Computed values

a mean-field microkinetic model on r²SCAN+rVV10//rev-vdW-DF2 (worse than guessing on published processes) gives AB-type thermal ALD of Ru on Ru(0001) (A = Ru(Et)(Cp)(CO)2, B = CH3OH) (doses: 10 Pa for 2 s then 100 Pa for 10 s, with 5 s purges) (remark: this model missed its lab check; the model has no sink for the precursor's carbon, so any that stays limits growth; no growth of Ru, with solid C favoured; that may be false, as this functional puts deposition too far uphill) a net Ru growth per cycle (100 °C) of 0.00 atoms/nm², a net Ru growth per cycle (200 °C) of 0.00 atoms/nm², a net Ru growth per cycle (300 °C) of 0.00 atoms/nm² and a net Ru growth per cycle (400 °C) of 0.00 atoms/nm².